{"compound": "C₅Ge₃Ti₂", "space_group": "R3m, no. 160", "method": "r2SCAN", "directional harmonic mean hole mass ⟨1/mh*⟩⁻¹ [m_e]": 0.494}
{"compound": "AlF₆Sb", "space_group": "C2/m, no. 12", "method": "PBEsol", "remark": "doubtful", "directional harmonic mean hole mass ⟨1/mh*⟩⁻¹ [m_e]": 3.237}
{"compound": "ScAuO2", "space_group": "P63/mmc", "system": "-1% biaxial strain in the (0001) plane", "method": "AM05", "directional harmonic mean hole mass ⟨1/mh*⟩⁻¹ [m_e]": 0.600}
{"compound": "Ba₆S₃Se₅Zr", "space_group": "Fmm2, no. 42", "method": "r2SCAN", "remark": "doubtful", "directional harmonic mean hole mass ⟨1/mh*⟩⁻¹ [m_e]": 0.808}
{"compound": "AsF₅Na₂", "space_group": "I4mm, no. 107", "method": "SCAN+rVV10", "directional harmonic mean hole mass ⟨1/mh*⟩⁻¹ [m_e]": 2.683}
{"compound": "InN₄ScY₂", "space_group": "Cmmm, no. 65", "method": "AM05", "directional harmonic mean hole mass ⟨1/mh*⟩⁻¹ [m_e]": 0.366}
{"compound": "Zn3GaAlO6", "space_group": "R3m", "method": "BEEF-vdW", "directional harmonic mean hole mass ⟨1/mh*⟩⁻¹ [m_e]": 1.112}
{"compound": "S₂Sc₂Te", "space_group": "Immm, no. 71", "method": "TASK", "directional harmonic mean hole mass ⟨1/mh*⟩⁻¹ [m_e]": 0.319}
{"compound": "BiF₆Fr₂Rb", "space_group": "Fm-3m, no. 225", "method": "PBEsol", "directional harmonic mean hole mass ⟨1/mh*⟩⁻¹ [m_e]": 1.512, "Voigt–Reuss–Hill shear modulus [GPa]": 7.92, "E_VRH [GPa]": 21.76, "C11 [GPa]": 62.94, "C12 [GPa]": 11.68, "C44 [GPa]": 2.59}
{"compound": "MgCd4SSe4", "space_group": "Imm2", "method": "PBEsol", "directional harmonic mean hole mass ⟨1/mh*⟩⁻¹ [m_e]": 0.250, "Voigt–Reuss–Hill shear modulus [GPa]": 15.75, "E_VRH [GPa]": 42.98, "Poisson's ratio νH in the Hill approximation": 0.364, "vL (polycrystal) [km s⁻¹]": 3.816}
{"compound": "Al7P4SbAs2", "space_group": "P1", "method": "r2SCAN+SOC", "directional harmonic mean hole mass ⟨1/mh*⟩⁻¹ [m_e]": 0.342, "alloy formation enthalpy from the R3 parent compounds Al₇P₄Sb₃ and Al₇P₄As₃ [meV per atom]": 5.785}
{"compound": "AgBC₄NP₃", "space_group": "R3m, no. 160", "method": "PBEsol", "remark": "doubtful", "directional harmonic mean hole mass ⟨1/mh*⟩⁻¹ [m_e]": 1.568}
{"compound": "BiLiSr", "space_group": "P6₃/mmc, no. 194", "method": "r2SCAN", "directional harmonic mean hole mass ⟨1/mh*⟩⁻¹ [m_e]": 0.165}
{"compound": "Hg4At3Br5", "space_group": "Cm", "method": "r2SCAN+D3(BJ)", "remark": "doubtful: two programs disagree under rVV10", "directional harmonic mean hole mass ⟨1/mh*⟩⁻¹ [m_e]": 0.754}
{"compound": "BaSr2O3", "space_group": "Immm", "method": "MS1", "remark": "doubtful", "directional harmonic mean hole mass ⟨1/mh*⟩⁻¹ [m_e]": 1.412}
{"compound": "HgK₂Se", "space_group": "Fm-3m, no. 225", "method": "vdW-DF2", "directional harmonic mean hole mass ⟨1/mh*⟩⁻¹ [m_e]": 0.685, "Voigt–Reuss–Hill shear modulus [GPa]": 10.87, "E_VRH [GPa]": 27.81, "C11 [GPa]": 38.45, "C12 [GPa]": 12.33}
{"compound": "ordered Sc₀.₈Ga₀.₂N", "space_group": "Immm, no. 71", "method": "OFR2", "directional harmonic mean hole mass ⟨1/mh*⟩⁻¹ [m_e]": 0.412}
{"compound": "AuBC₄N₄", "space_group": "P-43m, no. 215", "method": "PBEsol", "remark": "doubtful", "directional harmonic mean hole mass ⟨1/mh*⟩⁻¹ [m_e]": 2.791}
{"compound": "CsRbMg2Cl6", "space_group": "Fm-3m", "method": "r2SCAN+D3(BJ)-ATM", "remark": "doubtful", "directional harmonic mean hole mass ⟨1/mh*⟩⁻¹ [m_e]": 1.295}
{"compound": "Sr3BrCl5", "space_group": "Amm2", "method": "r2SCAN", "remark": "doubtful", "directional harmonic mean hole mass ⟨1/mh*⟩⁻¹ [m_e]": 2.232}
{"compound": "AsIn₃O₄", "space_group": "P6₃, no. 173", "method": "r2SCAN", "directional harmonic mean hole mass ⟨1/mh*⟩⁻¹ [m_e]": 0.665, "Voigt–Reuss–Hill shear modulus [GPa]": 12.52, "E_VRH [GPa]": 29.35, "C11 [GPa]": 24.40, "C12 [GPa]": 5.22}
{"compound": "BiOS₂Y", "space_group": "Ima2, no. 46", "method": "r2SCAN", "directional harmonic mean hole mass ⟨1/mh*⟩⁻¹ [m_e]": 0.633, "highest Gamma-point phonon wavenumber of the calculated cell [cm-1]": 521.6}
{"compound": "As₄Ge₂MgZn", "space_group": "I-4, no. 82", "method": "HSEsol", "directional harmonic mean hole mass ⟨1/mh*⟩⁻¹ [m_e]": 0.161, "Voigt–Reuss–Hill shear modulus [GPa]": 35.72, "E_VRH [GPa]": 91.26, "highest Gamma-point phonon wavenumber of the calculated cell [cm-1]": 314.1, "alloy formation enthalpy from the I-42d parent compounds MgGeAs₂ and ZnGeAs₂ [meV per atom]": 12.11, "Poisson's ratio νH in the Hill approximation": 0.277}
{"compound": "Al5As3Sb2", "space_group": "R3m", "method": "LDA", "directional harmonic mean hole mass ⟨1/mh*⟩⁻¹ [m_e]": 0.212}